Computed values

[r2SCAN+rVV10] HCl/a-HfO2 at 5.0 HCl adsorbed per nm², with 6.7 OH per nm² before adsorption, cell area 1.20 nm² (remark: a rebuilt layer, which a real surface needn't reach; from a provisional projection; one patch of a glass that a learned potential made): ⟨ICOHP⟩ of H–O bonds, added H bound to 1 O = -8.83 eV, mean ICOBI per H–O bond, added H with 1 O neighbors = 0.72
[r2SCAN+rVV10] initially bare monoclinic ZrO2(-111), after adsorbing 1.5 HBr per nm², 1.33 nm² cell (remark: from a provisional projection): ⟨ICOHP⟩ of H–O bonds, added H bound to 1 O = -9.22 eV, mean ICOBI per H–O bond, added H with 1 O neighbors = 0.78